Calculated properties

- SrMnSi in P4/nmm, no. 129, (100) facet, film thickness 7.9 Å: GGA-PBEsol workfunction 2.86 eV
- Rb2VF4 in I4/mmm, no. 139, barium dopant on a rubidium site, substitution level 1/8: HSE calculated max. energy gap near E_F 2.850 eV, calculated ε(lowest unoccupied) − ε(highest occupied) 0.000 eV
- PuNiC2 in Amm2, no. 38, (010) facet, film thickness 6.8 Å: r²SCAN (remark: doubtful: the cell isn't fully relaxed) density of states N(E) averaged over approximately E_F ± 0.2 eV 0.678 states/eV per atom, near-E_F spin polarization 51.87 %, highest spin magnetic moment among all atomic sites 4.851 Bohr magnetons
- CsRb2Au3SbAs in Cm, no. 8: LDA (remark: doubtful: it includes the strain energy of another functional's geometry) CsRb2Au3Sb2–CsRb2Au3As2 mixing energy (R-3m endmembers as reference) 5.956 meV/atom
- SrPbCuO3 in C2/c: AM05 density of states N(E) averaged over approximately E_F ± 0.4 eV 0.150 states/eV per atom
- InGa3AlSb5 in Cm, no. 8, (010) facet, film thickness 8.8 Å: r²SCAN ionization potential (IP) 4.84 eV
- Sr6ZnBi2 in P-62m, no. 189, (10-10) facet, film thickness 15.3 Å: LDA density of states N(E) averaged over approximately E_F ± 0.2 eV 0.585 states/eV per atom
- Cd5SSeTe3 in R3m, no. 160, (11-20) facet, film thickness 6.7 Å: r²SCAN average nearest-neighbor distance 2.652 Å, slab thickness between the outermost nuclei 5.100 Å, minimum nearest-neighbour distance 2.475 Å
- cadmoselite (CdSe), (10-10) facet, film thickness 7.5 Å: r2SCAN+D4 electron affinity χ 4.23 eV; vs experiment: CdSe (hexagonal, P63mc): electron affinity = 4.95 eV
- MnNb2S6 in C2/m, no. 12: rVV10 (remark: not the ground state) E_form -0.97 eV atom⁻¹
- FrCrSe2 in R3m, no. 160: revTPSS calculated bandgap energy 1.03 eV
- Ag4CdGe2S7 in Cc, no. 9, nickel dopant on a silver site (site 4 of 4), substitution level 1/8: PET-OMat-S (machine-learned potential) substitution energy 0.44 eV
- Pd8Au3 in C2/m, no. 12, (001) facet, film thickness 9.7 Å: GGA-PBEsol density of states N(E) averaged over approximately E_F ± 0.2 eV 1.636 states/eV per atom
- Lu2HfIn5 in Cmmm, no. 65: OFR2 density of states N(E) averaged over approximately E_F ± 0.4 eV 0.618 states/eV per atom
- FeCo2Pt3Ni2 in P4mm, no. 99: optPBE-vdW density of states N(E) averaged over approximately E_F ± 0.4 eV 1.280 states/eV per atom, near-E_F spin polarization -45.13 %, highest spin magnetic moment among all atomic sites 2.729 Bohr magnetons
- K2BaTa3O9 in P-3m1, no. 164: LDA density of states N(E) averaged over approximately E_F ± 0.4 eV 0.144 states/eV per atom
- Ca3Pd2 in P4/mbm, no. 127, neutral nitrogen at an interstitial site, 30-atom supercell: r²SCAN density of states N(E) averaged over approximately E_F ± 0.4 eV 0.373 states/eV per atom
- HgGaTeI in P3m1, no. 156, 2D form, 3L: HSE06+D3 average nearest-neighbor distance 2.667 Å, separation of the outermost nuclei along the surface normal 23.88 Å, average interlayer spacing 9.190 Å
- ScOsGe in P-62m, no. 189, silicon dopant on a germanium site (next to 6 Os and 3 Sc), substitution level 1/9: AM05 (remark: doubtful: it includes the strain energy of another functional's geometry) substitution energy -1.51 eV
- Ti3CoRu2Si3 in Amm2, no. 38: r²SCAN average distance from Ru to its 12 nearest neighbors 2.696 Å
- In5N2P2Sb in I-4m2, no. 119: GGA-PBEsol arithmetic mean of the Voigt and Reuss shear moduli 25.78 GPa, modulus of elasticity (Hill average) 69.44 GPa, C11 120.6 GPa, C12 46.11 GPa, C13 60.93 GPa, C33 102.2 GPa
- MgZnSi2P4 in I-4, no. 82, gold dopant on a zinc site, substitution level 1/5: r²SCAN lattice constant a 5.560 Å, c 10.33 Å, average distance from the impurity site to the 4 nearest atoms 2.449 Å, atomic volume change ΔΩ/Ω_0 0.282 %
- ZnGeTe in P3m1, no. 156: WC calculated bandgap energy 0.00 eV
- Co7Pd3 in P-6m2, no. 187: GGA-PBEsol bulk modulus B_0 224 GPa
- Ga2Al3 in R-3m, no. 166, (10-11) facet, film thickness 5.0 Å: GGA-PBEsol calculated bandgap energy 0.00 eV
- Ba2PtAuAl4 in Amm2, no. 38, (010) facet, film thickness 6.4 Å: GGA-PBEsol surface formation energy 1.05 J/m²
- BaSbO2Cl in Cmcm, no. 63, (100) facet, film thickness 8.7 Å: HSE calculated smallest valence-to-conduction band gap at the same k-point 2.704 eV
- LaY2B6 in R-3m, no. 166: vdW-DF-C09 average volume per atom 12.6 Å³/atom
- Al5GaNP3As2 in Pm, no. 6: GGA-PBEsol Ga6NP3As2–Al6NP3As2 mixing energy (Pm endmembers as reference) 15.78 meV/atom
- PtAu4Ag in Cmmm, no. 65: r²SCAN density of states N(E) averaged over approximately E_F ± 0.4 eV 0.279 states/eV per atom
- InSb3STe5 in Cm, sheet, 3 layers: LDA (remark: doubtful) ionization potential (IP) 5.27 eV
- BaAuIn2Si in Fmm2, no. 42: r²SCAN average volume per atom 25.3 Å³/atom